Formula	Space group	Functional	Net magnetic moment [μB per atom]
NbO4Tl	P2/c	DFT-r2SCAN	0.00